Computed values

formula  case  method  remark  ionization energy of occupied level 6, counted from the highest, degenerate levels grouped [eV]  ionization energy of occupied level 7, counted from the highest, degenerate levels grouped [eV]
gaseous SiMe4  name: tetramethylsilane  G0W0@ωB97X-D3(BJ)//ωB97X-D3(BJ)  not checked against measurements  22.0  23.1